compound	functional	remark	electronic energy of reaction [eV]	Gibbs free energy change at 200 °C for gaseous reactants and products each at 1 bar [eV]	Gibbs free energy change at 300 °C for gaseous reactants and products each at 1 bar [eV]	Gibbs free energy change at 400 °C for gaseous reactants and products each at 1 bar [eV]
reaction Mo((CH3)3CN)2Cl2(g) + 1/2 O2(g) → Mo(s) + 2 CH3C(CH3)NH(g) + 1/2 C2H4(g) + CO(g) + 2 HCl(g)	r2SCAN+rVV10//rev-vdW-DF2	this method missed its lab check, putting depositions too far uphill	2.72	-0.66	-1.28	-1.90
gas-to-solid reaction forming one Ru(s) from RuO4(g) and 8/3 NH3(g), with 4/3 N2(g) and 4 H2O(g) as by-products	RPBE//rev-vdW-DF2	this method missed its lab check, putting depositions too far uphill	-3.83	-5.14	-5.40	-5.65